crystal; space group; case; method; remark; result; measured
Ag2GeS3; Cmc2_1; point defect H_{i}; the study of a defect (r2SCAN, against HSE06's band edges); -; defect formation energy E_f (EF at midgap, most favorable chemical potentials) 1.07 eV; -
Sc2Sr3O5Cl2; I4/mmm; -; hybrid DFT (HSE06); -; "calculated min. direct gap 6.07 eV; calculated band gap with SOC 5.78 eV"; -
Hf5Ce2N9; C2/m; -; DFT (r2SCAN); -; "crystallographic density Dx 10.55 g cm⁻³; energy relative to competing phases -7 meV/atom; cohesive energy per atom 7.07 eV atom⁻¹; electronic density of states at the Fermi level N(EF) 0.23 per eV per atom"; -
NbTa; Cmmm; (021) face; DFT (r2SCAN); -; γ_surf 2.61 J/m^2; -
Mo3Ir; Pm-3n; (211) surface; DFT (PBEsol); -; work function φ 4.58 eV; -
GaIn5Pt3Cs; Pmmn; -; r2SCAN+rVV10; -; volume per atom 25.1 Å^3/atom; -
GaZn4TlLi2S8; P-42m; -; hybrid DFT (HSE06); -; calculated Eg 2.80 eV; -
Rh2ZrMg; Fm-3m; -; DFT (r2SCAN); -; volume per atom 16.1 Å^3/atom; -
Al3YC3; P6_3/mmc; -; G0W0 from r2SCAN (with r2SCAN's spin-orbit coupling added); -; "calculated minimum direct band gap (G0W0+SOC) 1.72 eV; calculated offset of the smallest direct gap above the band gap in G0W0 with SOC 1.05 eV"; -
SnSc3B5; P-6m2; -; DFT (PBEsol); -; bulk modulus B 149 GPa; -
Be13Al2Si13P28; P1; -; LAK; -; "crystallographic density Dx 2.42 g cm⁻³; energy relative to competing phases 25 meV/atom"; -
MnCsSe2; P6_222; -; r2SCAN+rVV10; -; "weighted surface energy of the Wulff shape 0.29 J/m^2; proportion of the equilibrium particle surface occupied by the dominant facet type 71 %; flatness of the equilibrium crystal habit 1; elongation of the equilibrium crystal shape 2.73; sphericity of the Wulff shape 0.83; formation energy E_f of 5 nm NPs -0.967 eV atom⁻¹"; -
IrZnSr2O6; I4/m; (100) face; HSE06, as a correction to r2SCAN+rVV10; about 1.1 eV less on a face of like energy; "HSE06 depth of the valence band maximum below the vacuum level 6.84 eV; electron affinity χ of the lowest-energy surface calculated with HSE06 5.11 eV"; -
alpha-dimagnesium silicate; -; -; hybrid DFT (HSE06); -; calculated Eg 6.70 eV; band gap = 8.8 eV (forsterite)
molybdenum(IV) selenide; P-6m2; (0001) face, against: water; band alignment (HSE06, as a correction to r2SCAN+rVV10); -; "HSE06 driving force for photocatalytic H₂ evolution at pH 7 0.15 eV; depth of the valence band edge below the water oxidation level at pH 7 with the HSE06 hybrid functional 0.29 eV; minimum HSE06 band-edge margin of the lowest-energy surface for straddling the water redox potentials at neutral pH 0.15 eV"; -
SnSr3Se2S2; P3_1; -; r2SCAN+rVV10; -; E_f -1.94 eV atom⁻¹; -